## SnSeTe (P1), on the lattice of WSeTe
HSE06+D3(BJ) results
theoretical band gap: 0.00 eV

## CsIBr (Cm)
r2SCAN results
remark: doubtful
harmonic average of the effective mass of holes over crystal directions: 0.698 m_e